Computed values

Q: What does HSE06+D3(BJ) give for niobium-site vanadium (site 2 of 2) in Nb2W2S5Te3 in P3m1, no. 156 (1 of 6 replaced)?
A: The DOS within ~0.4 eV of E_F is 0.170 states/eV per atom and the maximum local spin moment is 1.650 μ_B.

Task: estimate the DFT (PBEsol) result for a neutral cobalt antisite on the yttrium site (Co_Y) in Y2RuCoSi2 in P-4m2, no. 115 (supercell of 24 atoms).
Answer: DOS within ~0.4 eV of E_F 0.661 states/eV per atom and DOS spin polarization near E_F -13.25 %

Q: What does r²SCAN+rVV10+SOC give for phosphorus-site arsenic (As_P) in Sr2Pd4PSb3 in P-4m2, no. 115 (1 of 4 replaced)?
A: The DOS within ~0.4 eV of E_F is 0.461 states/eV per atom.

Task: estimate the SG4 result for the neutral iridium vacancy (V_Ir) (site 1 of 3) in Sr2MgIr4Ge3 in P-4m2, no. 115 (supercell of 30 atoms).
Answer: DOS within ~0.4 eV of E_F 0.441 states/eV per atom

Q: What does r²SCAN+rVV10 give for Y3PtAl3Ge2 in P-62m?
A: The DOS within ~0.4 eV of E_F is 0.374 states/eV per atom.

Q: What does r²SCAN+D3(BJ)-ATM+SOC give for Mo substituting for V (site 1 of 2) in HfTi5V2N4 in Pm (16.7% Mo)?
A: The DOS within ~0.4 eV of E_F is 0.519 states/eV per atom.

Q: What does vdW-DF2 give for Fe4Co2Pt5Ni5 in Amm2, no. 38?
A: The DOS within ~0.4 eV of E_F is 0.956 states/eV per atom, the DOS spin polarization near E_F is -50.10 % and the maximum local spin moment is 2.860 μ_B.

Task: estimate the DFT (r2SCAN) result for a neutral palladium antisite on the scandium site (Pd_Sc) in ScCr2Pd9 in P4/mmm, no. 123 (supercell of 48 atoms) (remark: not the ground state).
Answer: DOS within ~0.4 eV of E_F 1.062 states/eV per atom, DOS spin polarization near E_F 35.04 % and maximum local spin moment 3.524 μ_B

Task: estimate the DFT (r2SCAN) result for a neutral W vacancy (next to 1 Mo, 3 Nb and 4 W) in Nb2W3Mo2 in R-3m (28-atom cell).
Answer: DOS within ~0.4 eV of E_F 0.582 states/eV per atom

Task: estimate the DFT (r2SCAN) result for Cd substituting for Ca in CaZnPtGe2 in I-4m2 (1 in 5).
Answer: DOS within ~0.4 eV of E_F 0.311 states/eV per atom

Task: estimate the DFT (r2SCAN) result for niobium-site vanadium in Ta5Nb2MoC8 in C2/m, no. 12 (1 of 4 replaced).
Answer: DOS within ~0.4 eV of E_F 0.335 states/eV per atom

Task: estimate the DFT (r2SCAN) result for the neutral platinum vacancy (V_Pt) in Ba4PtPdBr2 in P2/m, no. 10 (supercell of 32 atoms).
Answer: DOS within ~0.4 eV of E_F 0.558 states/eV per atom

Task: estimate the hybrid DFT (HSE06) result for WNi2Si3 in Pmc2_1, no. 26.
Answer: DOS within ~0.4 eV of E_F 0.159 states/eV per atom

Task: estimate the DFT (r2SCAN) result for selenium-site bromine (Br_Se) (next to 3 Ta) in a sheet of VTaCSe2 (5.56% Br-doped).
Answer: DOS within ~0.4 eV of E_F 0.310 states/eV per atom

Task: estimate the BEEF-vdW result for tin-site antimony (Sb_Sn) (site 1 of 4) in SnGe in R3m, no. 160 (1 of 16 replaced).
Answer: DOS within ~0.4 eV of E_F 0.148 states/eV per atom

Q: What does hybrid DFT (HSE06) give for the neutral titanium vacancy (V_Ti) (site 5 of 5) in Ti5NbC2N4 in P3m1, no. 156 (supercell of 48 atoms)?
A: The DOS within ~0.4 eV of E_F is 0.236 states/eV per atom.

Task: estimate the DFT (r2SCAN) result for a neutral native germanium interstitial (Ge_i) in La2Co2GeSi in P4mm, no. 99 (supercell of 24 atoms).
Answer: DOS within ~0.4 eV of E_F 0.619 states/eV per atom, DOS spin polarization near E_F 4.38 %, net magnetic moment of the simulation cell (spin only) 3.976 μ_B and maximum local spin moment 1.110 μ_B

Q: What does DFT (PBEsol) give for Sr3Ag9In2 in C2/m, no. 12?
A: The DOS within ~0.4 eV of E_F is 0.425 states/eV per atom.

Task: estimate the DFT (r2SCAN) result for gold-site titanium (Ti_Au) in purple gold (AuAl2) (1 of 8 replaced).
Answer: DOS within ~0.4 eV of E_F 0.336 states/eV per atom

Q: What does DFT (r2SCAN) give for a neutral vanadium antisite on the nickel site (next to 2 Ni, 4 V and 6 Zr) in ZrVNi in Amm2, no. 38 (supercell of 36 atoms)?
A: The DOS within ~0.4 eV of E_F is 1.115 states/eV per atom.

Q: What does hybrid DFT (HSE06) give for MgSc2In in Cmcm, no. 63?
A: The DOS within ~0.4 eV of E_F is 0.538 states/eV per atom.

Task: estimate the DFT (PBEsol) result for a neutral oxygen interstitial defect (O_i) in Nb6SnS8 in P-3, no. 147 (supercell of 30 atoms).
Answer: DOS within ~0.4 eV of E_F 0.286 states/eV per atom

Task: estimate the hybrid DFT (HSE06) result for Mg substituting for Sn (next to 4 Sn) in SiSn in I-4m2 (1 in 25).
Answer: DOS within ~0.4 eV of E_F 0.112 states/eV per atom

Q: What does DFT (LDA) give for CuCd6InO8 in P-42m, no. 111?
A: The DOS within ~0.4 eV of E_F is 0.329 states/eV per atom, the DOS spin polarization near E_F is -28.17 % and the maximum local spin moment is 0.276 μ_B.